Simulation summary

Measurements on Sc2Se3 (Fddd) find a band gap of 2.13 eV. With DFT-HSE06, we obtain for Sc2Se3 (Fddd) a calculated least direct gap of 1.39 eV. Calculations on Zr3B4S (R-3m) with DFT-PBE yield a shear modulus of 154.7 GPa and a Young's modulus of 369 GPa. Calculations on HgNaO (I4/mmm) with DFT-HSE06 yield a calculated least direct gap of 1.75 eV. With DFT-r2SCAN, we obtain for HfV2Sn (Fm-3m) a density of 9.28 g/cm³, an energy above competing phases of -96 meV/atom and a cohesive energy of 5.07 eV/atom. Calculations on C2NaSc2Ta (P6_3/mmc) with DFT-r2SCAN yield a volume of 17.3 Å³ per atom. Calculations on LaTe6U2 (Immm) with DFT-PBE yield a volume of 32.3 Å³ per atom. With r2SCAN+rVV10, we obtain for Ta2SeS3 (P-6m2) a density of 7.36 g/cm³, an energy above competing phases of 8 meV/atom, a cohesive energy of 5.90 eV/atom and a states at Fermi level of 0.57 per eV per atom. Calculations on LiMn3N4V (P-43m) with r2SCAN+rVV10 yield a volume of 10.7 Å³ per atom.